DFT results

optB88-vdW//rev-vdW-DF2 gives the reaction cyclo[CCHCH(O)CHCHCH]* → cyclo[CCCH(O)CHCHCH]* + H* on Mo(110) (remark: the same calculation in rev-vdW-DF2 missed its lab check) an activation energy from the adsorbed reactant of 1.17 eV.
rev-vdW-DF2 predicts that the reaction CH3C(C)C(C)CH2* → CH2C(C)C(C)CH2* + H* on Ru(0001) precovered with 3.9 O per nm² (1.02 nm² cell) (remark: this method missed its lab check on clean surfaces' barriers; the layer rearranges into a higher form than its reference, and a lower one may exist) has an activation energy from the adsorbed reactant of 1.00 eV, an E<sub>TS</sub> − E(separately adsorbed products) of 0.74 eV and a ΔE<sub>TS</sub> relative to the clean surface (gas-phase reference for both) of 0.99 eV.
rev-vdW-DF2 predicts that splitting of Rh(CH<sub>2</sub>CHCH<sub>2</sub>)<sub>2</sub>(CH<sub>2</sub>CHCH)* into co-products Rh(CH<sub>2</sub>CHCH<sub>2</sub>)<sub>2</sub>* and CH<sub>2</sub>CHCH* on the (211) face of rhodium (remark: this method missed its lab check; the saddle is mainly another motion than the bond's breaking) has an activation energy from the adsorbed reactant of 0.18 eV.
RPBE//rev-vdW-DF2 predicts that the dissociation of adsorbed cyclo[C(CH<sub>2</sub>CH<sub>3</sub>)(SiH<sub>2</sub>)CHCHCHCH] into adsorbed EtCp and SiH<sub>2</sub> on the Si-terminated (111) surface of NiSi<sub>2</sub> has an activation energy from the adsorbed reactant of 0.95 eV.
RPBE//rev-vdW-DF2 predicts that the reaction SiI2N(CH3)2* → SiIN(CH3)2* + I* on Si-terminated tetragonal MoSi2(112) (remark: the saddle has no imaginary mode on a rigid slab) has an activation energy from the adsorbed reactant of 0.04 eV.
r²SCAN+rVV10//rev-vdW-DF2 predicts that the reaction Cu(vtms)* → Cu* + vtms* on Al-terminated θ-CuAl2(001) (vtms: vinyltrimethylsilane, SiC5H12) (remark: the same calculation in rev-vdW-DF2 missed its lab check; the saddle has no imaginary mode on a rigid slab; the surface itself rearranges) has an activation energy from the adsorbed reactant of 0.39 eV.
RPBE//rev-vdW-DF2 predicts that the reaction Al(C2H5)2Cl* → Al(C2H5)2* + Cl* on Al/Co-terminated CoAl(110) (remark: the top lies below the separated reactants or products) has an activation energy from the adsorbed reactant of -0.13 eV and an E<sub>a</sub>,app (from the gas-phase reactant) of -0.53 eV.
r²SCAN+rVV10//rev-vdW-DF2 predicts that the surface reaction MoO(NH<sub>3</sub>)Cl(ads) → MoO(HCl)(NH<sub>2</sub>)(ads) on Mo/N-terminated β-Mo<sub>2</sub>N(001) (remark: the same calculation in rev-vdW-DF2 missed its lab check; only an estimate, as no saddle converged) has an activation energy from the adsorbed reactant of 2.85 eV.
RPBE//rev-vdW-DF2 predicts that chlorine transfer from cyclo[CH(SiCl<sub>2</sub>)CHCHCHCH]* to the Sc/Si-terminated ScSi(010) surface (forming cyclo[CH(SiCl)CHCHCHCH]* + Cl*, axes c < a < b) (remark: the program warned about an electronic state; the saddle is mainly another motion than the bond's breaking; further bonds break past the saddle) has an activation energy from the adsorbed reactant of 0.52 eV.
r²SCAN+rVV10//rev-vdW-DF2 predicts that *Ir(CH<sub>2</sub>CHCH<sub>2</sub>) → *Ir(CH<sub>2</sub>CHCH) + *H over Ir(111) (remark: the same calculation in rev-vdW-DF2 missed its lab check) has an activation energy from the adsorbed reactant of 0.84 eV.
rev-vdW-DF2 predicts that CH<sub>2</sub>N_ad → CH<sub>2</sub>_ad + N_ad on TiSi<sub>2</sub>(021) (C49 phase, Si termination, axes b > c > a) (remark: this method missed its lab check) has an activation energy from the adsorbed reactant of 0.88 eV.